Simulation summary

We ran r²SCAN on La2AgAu (space group Pmn21) and found that its number of electrons in occupied 5d states per Au atom is 9.5 and its gold 5d band centre (filled states only, Fermi level at zero) is -4.98 eV.
When Na2LiGdI6 (space group C2) is calculated with r2SCAN+rVV10, the number of electrons in occupied 5d states per Gd atom is 1.8, the number of electrons in occupied 4f states per Gd atom is 7.1, the VBM-referenced center of mass of the occupied Gd 4f partial DOS is -4.46 eV, the number of electrons in occupied 5p states per I atom is 5.5 and the VBM-referenced center of mass of the occupied I 5p partial DOS is -1.20 eV.